Calculated properties

At the DFT-r2SCAN level, Ta8MnB18 (R-3m) shows an E_form of -0.66 eV atom⁻¹.
According to DFT-r2SCAN, Mn2As (dimanganese arsenide) (P4/nmm) (remark: the magnetic order is undecided) has a maximum on-site magnetic moment of 3.99 μB, a volume magnetization μ0M of 0.00 T, an absolute value of the spin polarization at EF of 0.00 % and a ferromagnetic stabilization energy relative to the lowest competing magnetic order of -121 meV per magnetic atom. As measured, it has an ordered moment of 3.5 μB (Cu2Sb (C38) type, for Mn, 298 K, B site, neutron diffraction).